Computed values

According to r²SCAN+rVV10, a surface Ru atom (bonded to 9 Ru, and to Cl of the adsorbate; level with the adsorbate-free surface's top heavy atom; one of 3 alike) beside reacted AlMe2Cl (split into CH3Al (on Ru), CH3 (on Ru) and Cl (on Ru)) on clean Ru(0001) (adsorption density 0.99 nm⁻²) (remark: other products may be lower) has a smallest bond length d(Ru–Ru) of 2.58 Å, a largest bonded Ru–Ru distance of 2.73 Å and a ruthenium–chlorine bond distance to the adsorbate of 2.49 Å.